NiCoSeTe, sheet | LDA (remark: doubtful: it relaxed to a cell whose proportions differ from the given one's by over 8%) | WF 4.42 eV
VSn₂S₆, 2D form, under an in-plane biaxial strain of +2% | PBEsol | WF 6.07 eV
SnWS2Se2, sheet | HSE06 (remark: doubtful: this k-mesh is coarse for a metal) | WF 5.45 eV
CoBi2Te4, sheet | vdW-DF | WF 4.06 eV
AlVTe₄, 2D form | PBEsol | WF 4.97 eV
FeCoO₄, 2D form | LDA | WF 7.89 eV
WPt₂O₆, 2D form | PBEsol | WF 7.09 eV
NbS₂, 2D form | rSCAN | WF 6.28 eV
NbMoS₄, 2D form, -0.75% in-plane uniaxial strain perpendicular to the shortest lattice vector | PW91 | WF 6.04 eV
ZrTiP₂Br₂, 2D form | PBE | WF 5.11 eV
SbTaSe₄, 2D form | PBE | WF 5.20 eV
NbMoS₃Se, 2D form, under an in-plane biaxial strain of +1% | PBEsol (remark: doubtful) | WF 5.97 eV